{"compound": "ordered Hf0.5Zr0.5O2", "space_group": "Pc, monoclinic", "system": "nearest-neighbor Y_Zr–La_Zr pair, an ordered alloy, in its lowest form at each charge", "method": "r²SCAN", "remark": "not checked against measurements", "minimum principal component of the elastic dipole tensor for q = 0 (positive = expansive) [eV]": 13.4, "intermediate eigenvalue of the elastic dipole tensor in charge state 0 (positive for lattice expansion) [eV]": 29.9, "largest eigenvalue of the defect force-dipole tensor at charge 0 (positive when the defect expands the lattice) [eV]": 36.4}
{"compound": "Si2N2O", "space_group": "Cmc21", "system": "sinoite structure, axes c < b < a, in tension along [001], other stresses relaxed", "method": "r²SCAN", "transverse strain perpendicular to the loading direction and to [100] at 1% tensile strain [%]": -0.1, "transverse strain perpendicular to the loading direction and to [100] at 2.5% tensile strain [%]": -0.2, "transverse strain perpendicular to the loading direction and to [100] at 5% tensile strain [%]": -0.3, "transverse strain perpendicular to the loading direction and to [100] at 7.5% tensile strain [%]": -0.3, "transverse strain perpendicular to the loading direction and to [100] at 10% tensile strain [%]": -0.4, "transverse strain perpendicular to the loading direction and to [100] at 12.5% tensile strain [%]": -0.3}